Calculated properties

Ir4InSe8 (F-43m, no. 216)
functional: r2SCAN meta-GGA
average Bader volume per In atom: 23.2 Å^3
average Bader volume per Ir atom: 17.9 Å^3
average Bader volume per Se atom: 25.7 Å^3